Calculated properties

Al substituting for Ti in a sheet of HfTi2Te6 (1 in 8) was studied in r²SCAN+rVV10, where its electron work function equals 5.15 eV.
Y3Sc2InN6 (C2/m) was studied in r2SCAN, where its orientationally averaged effective hole mass (harmonic average) equals 0.484 m_0.